First-principles data

compound & symmetry & case & theory & substitutional energy [eV] \\
\hline
orthorhombic Al₃MoNb₁₂ & #47 & Ga-on-Al substitution (site 1 of 2), substitution level 1/6 & HSE06 & -0.08 \\